r2SCAN ΔSCF on r2SCAN+rVV10 geometries gives a surface O atom (bonded to 2 H and Zn; donating an H bond to O; 0.6 Å above the adsorbate-free surface's top heavy atom) beside intact adsorbed CO2 on hydroxylated wurtzite ZnO(0001) surface with 5.6 OH per nm² in bridge sites (coverage 0.92 per nm²) (remark: the slab has an unscreened polarization field; a bond of the surface opens) a final-state term of ΔE_B(O 1s) relative to the substrate peak of 1.98 eV.